{"formula": "SrHgP2S6", "sg": "P312", "xc": "r2SCAN+rVV10", "net spin moment [μB/atom]": 0.00}
{"formula": "Bi2 Hg1 S4", "sg": "C2/m", "xc": "r2SCAN+rVV10", "net spin moment [μB/atom]": 0.00}